First-principles data

* orthorhombic Hf3 N1 Si1 in Cmcm: r2SCAN imaginary part of the interband dielectric function at 3 eV 13, imaginary part of the interband dielectric function at 5 eV 9.0
* orthorhombic Ag4 Cl3 F1 in Pmmn: HSE06 theoretical electronic band gap 2.2 eV
* orthorhombic Cu1 In1 Zr1 in Cmcm: r2SCAN average interband contribution to Im(ε) in the 800–2500 nm range 25
* monoclinic C₁₃H₁₂N₂O₄ in P2₁: HSE06 theoretical electronic band gap 3.8 eV